{"compound": "monoclinic Ca2YInS4", "space_group": "C2/m", "method": "HSEsol", "formation energy [eV per atom]": -1.91}
{"compound": "tetragonal KBaTaS4", "space_group": "I-4", "method": "r²SCAN", "calculated band gap [eV]": 2.53}
{"compound": "cubic Sr2HgSn", "space_group": "Fm-3m", "method": "GGA-PBE", "formation energy [eV per atom]": -0.66}
{"compound": "trigonal AlRhTe", "space_group": "P-3m1", "system": "ISPIN = 1", "method": "r2SCAN+rVV10", "formation energy [eV per atom]": -0.32}